According to non-SCC DFTB (tight binding), 4H-CSi in P6₃mc has a total-energy difference E − E_R3m of 3.43 meV per atom.